| crystal | space group | system | theory | quadrupole coupling eQVzz/h of ¹¹⁵In [MHz] | net spin on the atom (in its Voronoi cell) [electrons] |
|---|---|---|---|---|---|
| c-indium oxide | - | Ni_In center, charge 0, spin 1/2, on the In site with 6 O at a mean 2.18 Å, about Ci symmetry, nucleus: In with 6 O at 2.14 to 2.27 Å, 3.3 Å from the atom with the most spin, mean of 2 alike | r2SCAN on HSE06 geometries | 157 | 0.000 |
| IGZO | P2/m | (Si_Ga + V_In) complex, Ga and Zn ordered in rows, charge -1, spin 1/2, on the In site with 6 O at a mean 2.19 Å, about C1 symmetry, nucleus: In with 6 O at 2.09 to 2.25 Å, 2.24 Å from the atom with the most spin | PBEsol on HSE06 geometries | 141 | -0.005 |